First-principles data

LDA run on Cd3Zn3S5Se (space group P3m1) finished: computed energy gap = 1.04 eV
PBE run on BaCu (space group P63/mmc), biaxially strained by +3.6% in the (11-20) plane finished: strain along the (11-20) plane normal = -1.559 %
PET-OMAD-S (machine-learned potential) run on 2H delafossite copper gallium oxide finished: lowest zone-centre optic mode frequency (negative when imaginary) = 47.11 cm⁻¹
r2SCAN+rVV10 run on Li2BiAsO6 (space group P4/m), at 6 GPa (remark: doubtful) finished: electronic density of states near the Fermi level (within about 0.2 eV) = 0.052 states/eV per atom